Calculated properties

According to DFT-r2SCAN, a Ga3 Ge2 Nb1 O14 Sr3(10-10) slab (P321) (top layer O, then Sr, from the bulk band edges) has an ionization potential (IP) of 7.33 eV.
At the r²SCAN+rVV10 with HSE06 band edges level, a cesium self-interstitial in cesium tetrathioarsenate (Pnma) (at the allowed chemical potentials that minimize its formation energy) (remark: further charges may be stable) shows a defect formation energy ΔH_D,q (q = +1, E_F = E_V) of -1.00 eV.
At the DFT-r2SCAN level, a self-trapped electron in RhSnS (P21/c) (remark: no self-trapped carrier was found) shows a polaron stabilization energy of 0.00 eV.
According to r²SCAN with HSE06 band edges, a manganese-for-zinc substitution in As2 O8 Sr1 Zn2 (P21/c) (Wyckoff 4e, x = 0.43, y = 0.07, z = 0.72) (remark: further charges may be stable) has a ZPL position for electron capture by a center of charge +2 of 4.01 eV, a d_FC (electron capture, initial charge state +2) of 1.27 eV, a ⟨ħω⟩ (e⁻ capture, initial q = +2) of 81 meV, a lower-bound Huang-Rhys factor for capture of an electron by the defect with charge +2 of 15.7, a classical NMP barrier (e⁻ capture, initial charge state +2) of 1.47 eV and a vertical emission energy for radiative electron capture by the +2 state of 2.74 eV.
According to DFT-r2SCAN, a carbon–tin defect pair (C_Si–Sn_Si) in alpha-quartz silica (P3221) (remark: the host may rearrange around C_Si–Sn_Si(-1)) has an association energy for C_Si^{×} + Sn_Si′ ⇌ (C_Si-Sn_Si)′ (isolated defects minus complex) of 0.96 eV.
According to r²SCAN with HSE06 band edges, a zirconium-on-silicon antisite defect in reidite (zirconium silicate) (I41/a) has a ZPL position for electron capture by a center of charge +1 of 5.27 eV, a d_FC (electron capture, initial charge state +1) of 1.08 eV, a ⟨ħω⟩ (e⁻ capture, initial q = +1) of 67 meV, a lower-bound Huang-Rhys factor for capture of an electron by the defect with charge +1 of 16.1, a classical NMP barrier (e⁻ capture, initial charge state +1) of 4.04 eV and a vertical emission energy for radiative electron capture by the +1 state of 4.18 eV.
According to DFT-r2SCAN, the (010) surface of Zn2SiO4 (Pbca) (ending in O over Zn, from the bulk band edges) has an ionization potential (IP) of 8.02 eV.
According to DFT-r2SCAN, a P2 Rh2 Sr1(001) slab (I4/mmm) (top layer half a plane of Sr, then P) has a surface relaxation Δz of the outer Sr atoms (relative to the slab center, outward positive) of -0.41 Å.
At the DFT-r2SCAN level, a Be1 Hg1 Se2(101) slab (I-42d) (top layer half a plane of Se, then Hg) shows a surface energy averaged over both terminations of 0.50 J m-2, an energy of occupied surface states above the valence band maximum of 0.49 eV and a mean direction-averaged surface stress (tensile positive) of -0.1 N/m.
According to r²SCAN with HSE06 band edges, Ge on B's site in CaSi(BO3)2 (R-3) (in the growth that favours it most) has a defect formation energy ΔH_D,q (q = +1, E_F = E_V) of -2.24 eV, a defect formation energy ΔH_D,q (q = 0, E_F = E_V) of 2.93 eV and a defect formation energy ΔH_D,q (q = -1, E_F = E_V) of 7.75 eV.
According to r²SCAN+U, a Ba2 F1 Fe1 O3(102) slab (P4/nmm) (top layer half a plane of O, then Fe, half a plane of Ba, O, half a plane of O and F) has a surface relaxation Δz of the outer O atoms (relative to the slab center, outward positive) of 0.06 Å.
According to r²SCAN+rVV10 with HSE06 band edges, a zinc vacancy defect in In2 Se6 Zn3 (R3) (at the allowed chemical potentials that minimize its formation energy) has a formation energy (E_F = E_g/2) of 1.21 eV.
At the DFT-HSE06 level, a niobium-for-zirconium substitution in lakargiite (calcium zirconate) shows a free-to-bound emission linewidth at 300 K (hole capture in charge state 0) of 0.72 eV.
At the DFT-r2SCAN level, an Ag3 N5 O6(110) slab (Cmc21) (top layer Ag, then O) shows a surface relaxation Δz of the outer Ag atoms (relative to the slab center, outward positive) of -0.51 Å.
According to DFT-HSE06, a Ba3 P3 Sn1(100) slab (P21/c) (top layer Ba, then SnP, from the bulk band edges) has an electron affinity χ of 1.82 eV.
According to r²SCAN with HSE06 band edges, a lanthanum-for-strontium substitution in Cu2 Ge1 Se4 Sr1 (Ama2) (at the allowed chemical potentials that minimize its formation energy) has a formation energy (E_F = E_g/2) of 0.69 eV.
According to DFT-r2SCAN, a gallium–fluorine defect pair (Ga_Zr–F_i) in monoclinic zirconia (remark: Ga_Zr–F_i(+1) can rearrange into a lower defect; a lower state of Ga_Zr–F_i(+1) may be missing; F_i(+1) can rearrange into a lower defect; F_i can rearrange into a lower defect) has an association energy for Ga_Zr^{×} + F_i^{•} ⇌ (Ga_Zr-F_i)^{•} (isolated defects minus complex) of 1.89 eV.
According to DFT-HSE06, O vacancy in Li4TaNb3O12 (R3) (site 9b at 0.01 0.38 0.47) (remark: further charges may be stable) has a zero-phonon line for hole capture in charge state +1 of 4.12 eV, a Franck–Condon shift for hole capture at charge +1 of 1.11 eV, an average phonon energy for hole capture in charge state +1 of 72 meV, a lower bound on the Huang–Rhys factor S for hole capture in charge state +1 of 15.3, a classical NMP hole-capture barrier (initial charge state +1) of 2.05 eV and a peak emission energy E_em for hole capture at charge +1 (if radiative) of 3.01 eV.
At the r²SCAN with HSE06 band edges level, a lithium-for-strontium substitution in Ag5 S6 Sr2 Y1 (C2/m) (at the allowed chemical potentials that minimize its formation energy) shows a formation energy (E_F = E_g/2) of 0.20 eV.
At the DFT-HSE06 level, a sulfur–silicon defect pair (S_As–Si_Ga) in CuAu-type InGaAs2 (ordered alloy structure) shows a total magnetic moment in charge state +2 of 0 Bohr magnetons.
According to DFT-HSE06, the (001) surface of NiRe2O8 (C2/m) (ending in O over Re, from the bulk band edges) has an ionization potential (IP) of 9.40 eV.
According to r²SCAN+U, an Al1 Ca2 Mo1 O6(001) slab (P21/c) (top layer Ca2O2, then 2 O and, on the other side, top layer 2 O, then AlMo) has a surface energy averaged over both terminations of 1.36 J m-2, an energy of occupied surface states above the valence band maximum of 0.35 eV and a mean direction-averaged surface stress (tensile positive) of 1.1 N/m.
At the r²SCAN+rVV10 with HSE06 band edges level, a vanadium-for-copper substitution in As1 Cu1 Ga2 Te2 (I-4m2) (at the allowed chemical potentials that minimize its formation energy) (remark: further charges may be stable) shows a defect formation energy ΔH_D,q (q = +2, E_F = E_V) of 1.10 eV and a defect formation energy ΔH_D,q (q = +1, E_F = E_V) of 1.01 eV.
At the DFT-r2SCAN level, a Co2 Ga3(10-10) slab (P-3m1) (top layer Ga, then CoGa and, on the other side, top layer CoGa, then CoGa) shows a surface energy averaged over both terminations of 1.45 J m-2 and a mean direction-averaged surface stress (tensile positive) of 0.9 N/m.
At the RPA+ on HSE06's orbitals level, a neutral bromine vacancy defect in cesium bromide (CsCl-type, charge state 0, unpaired electrons: 1) (remark: this method missed its lab check) shows a formation energy relative to ½ Br2(g) of 4.69 eV.
At the r²SCAN+rVV10 with HSE06 band edges level, Se on S's site in AsS2 (P21) (site 2a at 0.4 0.82 0.25) shows a zero-phonon line for hole capture in charge state -2 of 1.67 eV, a Franck–Condon shift for hole capture at charge -2 of 0.60 eV, an average phonon energy for hole capture in charge state -2 of 16 meV, a lower bound on the Huang–Rhys factor S for hole capture in charge state -2 of 36.7, a classical NMP hole-capture barrier (initial charge state -2) of 0.48 eV and a peak emission energy E_em for hole capture at charge -2 (if radiative) of 1.07 eV.
At the DFT-r2SCAN level, the (103) surface of SrRuIrAs2 (I-4m2) (ending in Ir over As) shows a workfunction of 3.92 eV.
At the r²SCAN with HSE06 band edges level, an arsenic-on-selenium antisite defect in Al1 As1 Se1 Zn1 (R3m) shows an E(0/-) - E_VBM of 0.23 eV and an E_CBM - E(0/-) of 2.18 eV.
According to DFT-r2SCAN, a dilute boron-for-silicon substitution in dizirconium silicide (I4/mcm) has an enthalpy of dissolution per solute atom at saturation of 0.94 eV and a solute-induced volume change of -7.9 Å³ per solute atom.
At the r²SCAN+rVV10 with HSE06 band edges level, interstitial Se in CdZn3Se4 (P-4m2) (in the growth that favours it most) shows a formation energy (E_F = E_g/2) of 1.75 eV.
At the r²SCAN+rVV10 level, Hf1 Sn1 Te4 (Cmc21) shows a cell volume per atom of 31.7 Å3/atom.
At the r²SCAN+U level, a lithium cerium tetraphosphate(001) slab (C2/c) (top layer O (out of PO2), then O, PO (out of PO2) and PO) shows a depth of empty surface states below the conduction band minimum of 0.23 eV and a mean tensile surface stress (τ_11 + τ_22)/2 of 0.3 N/m.